Computed values

α-KrF2 (I4/mmm) was studied in HSE06+D3, where its volume equals 20.0 A^3/atom.
Nb2V2Si3 (C2/m) was studied in HSE12s+SOC, where its electronic DOS in a window of about ±0.2 eV centered on the Fermi energy equals 0.465 states/eV per atom.